When the (001) surface of YMn₂Ge₂ (#139) (half a layer of Y termination above Ge and 2 Mn) is calculated with DFT-r2SCAN, the isotropic surface stress f (tensile positive) is 0.2 N/m.

When the (001) surface of C4H7N8NaO3 (P-1) (ending in O over NaH, from the bulk band edges) is calculated with r2SCAN+rVV10, the electron affinity is 3.08 eV.

When Ni₅O₄(AsO₄)₂ (#12) is calculated with DFT-r2SCAN, the formation enthalpy is -1.15 eV atom⁻¹.

When a chemically disordered alloy of TiₓLu₁₋ₓB₂ (x = 0.75) (#191) is calculated with DFT-r2SCAN, the ΔH_mix is 42.2 meV per atom, the symmetric Margules parameter W is 0.675 eV per shared site, the volumetric mass density is 6.14 g cm⁻³ and the excess volume relative to Vegard's law is 0.1 %.

When the (010) surface of tin(II) monofluorophosphate (SnPO₃F) (#14) (OF termination above Sn, from the bulk band edges) is calculated with DFT-HSE06, the valence band maximum below the vacuum level is 6.87 eV.

We ran DFT-HSE06 on C on N's site next to P on Si's site in β-Si3N4 (P63/m) (remark: some electrons of C_N–P_Si(-4) may be the host's own; C_N–P_Si(-4) may not be converged; some electrons of P_Si(-3) may be the host's own) and found that its binding energy of the complex (positive if bound) for C_N⁻ + P_Si³⁻ → (C_N–P_Si)⁴⁻ is -1.22 eV.

We ran r2SCAN+rVV10 on zinc telluride (ZnTe) (#164) and found that its electron affinity of the monolayer is 3.87 eV, its geometric thickness of one layer (without vdW radii) is 3.73 Å, its layer strain upon isolation from the bulk is 0.0 %, its center-to-center distance between adjacent layers in the bulk is 7.16 Å and its closest interlayer contact distance is 4.22 Å.

We ran DFT-HSE06 on the (211) surface of Y3Cu3Sb4 (I-43d) (ending in Cu over Sb, from the bulk band edges) and found that its valence band maximum below the vacuum level is 5.28 eV.